DFT results

r²SCAN run on Mg3Au2Sn [P4/mmm] finished: elastic tensor component C11 = 98.3 GPa, elastic tensor component C12 = 58.2 GPa, elastic tensor component C13 = 55.3 GPa, elastic tensor component C33 = 92.5 GPa, elastic tensor component C44 = 9.9 GPa, elastic tensor component C66 = 37.3 GPa
r²SCAN run on MgPd9Al2 [P4/mmm] finished: elastic tensor component C11 = 192 GPa, elastic tensor component C12 = 149 GPa, elastic tensor component C13 = 154 GPa, elastic tensor component C33 = 195 GPa, elastic tensor component C44 = 80.1 GPa, elastic tensor component C66 = 77.1 GPa
r²SCAN run on Ti6MnRu5 [Immm] finished: elastic tensor component C11 = 365 GPa, elastic tensor component C12 = 116 GPa, elastic tensor component C13 = 191 GPa, elastic tensor component C22 = 443 GPa, elastic tensor component C23 = 115 GPa, elastic tensor component C33 = 366 GPa
r²SCAN run on MgCu6Si2 [P4/mmm] finished: elastic tensor component C11 = 205 GPa, elastic tensor component C12 = 41.7 GPa, elastic tensor component C13 = 119 GPa, elastic tensor component C33 = 183 GPa, elastic tensor component C44 = 40.4 GPa, elastic tensor component C66 = 6.1 GPa
r²SCAN+rVV10 run on NiV2Te6 [C2/m] finished: elastic tensor component C46 = -6.5 GPa
r²SCAN+rVV10 run on HgIn4Te2Se [P2/m] finished: elastic tensor component C46 = 8.9 GPa
r²SCAN+U run on MgNiP2O7 [P-1] finished: elastic tensor component C24 = -31.8 GPa, elastic tensor component C25 = 0.3 GPa, elastic tensor component C26 = -8.1 GPa, elastic tensor component C34 = -48.2 GPa, elastic tensor component C35 = 3.5 GPa, elastic tensor component C36 = -14.1 GPa
r²SCAN+rVV10 run on CaC2O4·3H2O [P-1] finished: elastic tensor component C24 = -10.3 GPa, elastic tensor component C25 = 3.8 GPa, elastic tensor component C26 = -4.9 GPa, elastic tensor component C34 = -4.6 GPa, elastic tensor component C35 = 13.8 GPa, elastic tensor component C36 = -4.7 GPa
r²SCAN run on Zr2MnNi9 [P4/mmm] finished: elastic tensor component C11 = 271 GPa, elastic tensor component C12 = 136 GPa, elastic tensor component C13 = 143 GPa, elastic tensor component C33 = 261 GPa, elastic tensor component C44 = 111 GPa, elastic tensor component C66 = 106 GPa
r²SCAN+U run on SrV2O5 [Pmmn] finished: elastic tensor component C44 = 42.2 GPa, elastic tensor component C55 = 54.0 GPa, elastic tensor component C66 = 89.3 GPa
r²SCAN+U run on TiVO4 [C2/m] finished: elastic tensor component C46 = -4.7 GPa
r²SCAN+rVV10 run on Ba2ScMg2Bi4 [C2/m] finished: elastic tensor component C46 = 6.5 GPa
r²SCAN run on Y3Au2Zn9 [Immm] finished: elastic tensor component C44 = 44.7 GPa, elastic tensor component C55 = 41.7 GPa, elastic tensor component C66 = 50.0 GPa
r²SCAN run on Nb2V5Mo5 [C2/m] finished: elastic tensor component C11 = 308 GPa, elastic tensor component C12 = 146 GPa, elastic tensor component C13 = 165 GPa, elastic tensor component C22 = 293 GPa, elastic tensor component C23 = 201 GPa, elastic tensor component C33 = 283 GPa
r²SCAN+U run on SrAgNiF6 [P21/c] finished: elastic tensor component C11 = 110 GPa, elastic tensor component C12 = 57.4 GPa, elastic tensor component C13 = 58.4 GPa, elastic tensor component C22 = 94.1 GPa, elastic tensor component C23 = 59.2 GPa, elastic tensor component C33 = 80.7 GPa
r²SCAN+U run on Zn2VWO6 [P21/c] finished: elastic tensor component C46 = 5.4 GPa
r²SCAN+rVV10 run on C10H10CuN6O6 [P-1] finished: elastic tensor component C45 = 10.1 GPa, elastic tensor component C46 = -5.4 GPa, elastic tensor component C56 = 0.0 GPa
r²SCAN+rVV10 run on Ba3In2Sb4 [Pnnm] finished: elastic tensor component C44 = 35.1 GPa, elastic tensor component C55 = 19.9 GPa, elastic tensor component C66 = 14.5 GPa
r²SCAN+rVV10 run on MgSb2S4 [C2/m] finished: elastic tensor component C46 = 1.0 GPa
r²SCAN run on Sc8CO3S3 [R-3m] finished: elastic tensor component C11 = 241 GPa, elastic tensor component C12 = 69.6 GPa, elastic tensor component C13 = 69.6 GPa, elastic tensor component C33 = 223 GPa, elastic tensor component C44 = 87.1 GPa, elastic tensor component C14 = -7.1 GPa
r²SCAN run on Hg2V2O7 [Pnma] finished: elastic tensor component C44 = 48.0 GPa, elastic tensor component C55 = 25.6 GPa, elastic tensor component C66 = 30.4 GPa
r²SCAN run on iron distannide [C2/m] finished: elastic tensor component C44 = 27.3 GPa, elastic tensor component C55 = 25.3 GPa, elastic tensor component C66 = 16.5 GPa, elastic tensor component C15 = -1.6 GPa, elastic tensor component C25 = 1.6 GPa, elastic tensor component C35 = -8.8 GPa
r²SCAN+rVV10 run on Cu2Au2Se7 [P-1] finished: elastic tensor component C11 = 33.3 GPa, elastic tensor component C12 = 12.9 GPa, elastic tensor component C13 = 23.0 GPa, elastic tensor component C22 = 51.6 GPa, elastic tensor component C23 = 14.7 GPa, elastic tensor component C33 = 63.7 GPa
r²SCAN run on SrCaB2O5 [Pbca] finished: elastic tensor component C11 = 110 GPa, elastic tensor component C12 = 66.8 GPa, elastic tensor component C13 = 32.7 GPa, elastic tensor component C22 = 183 GPa, elastic tensor component C23 = 57.7 GPa, elastic tensor component C33 = 138 GPa